First-principles data

Tb2FeC4 (Ibam); r2SCAN meta-GGA; elastic constant C11: 313 GPa; elastic constant C12: 140 GPa; elastic constant C13: 50.8 GPa; elastic constant C22: 205 GPa; elastic constant C23: 67.1 GPa; elastic constant C33: 356 GPa
Sr₂Rh₄SnGe₃ (#115); r2SCAN meta-GGA; R(450 nm): 45 %; R(550 nm): 52 %; R(633 nm): 60 %; R(650 nm): 62 %
Mg₃WN₄ (#31); r2SCAN + SOC; spin splitting ΔEVB: 1 meV; CB spin splitting: 1 meV
CePd₂GeSi (#107); r2SCAN meta-GGA; mean Bader basin volume V_Bader of Ce: 20.3 Å3; mean Bader basin volume V_Bader of Pd: 19.0 Å3; mean Bader basin volume V_Bader of Ge: 18.4 Å3; mean Bader basin volume V_Bader of Si: 15.3 Å3